First-principles data

Ru2AlGe2 in No. 116 by r2SCAN+rVV10 -> rise of the highest Raman-active line for 1% of linear compression 27.1 cm⁻¹
TlGa2I3 in P21/m by HSE06 -> theoretical least direct gap 2.24 eV
BaTaNbO6 in No. 143 by r2SCANh -> net moment 0.00 μB per atom
K6Mg3As4S13 in R3c by HSE06 -> energy of formation -0.96 eV per atom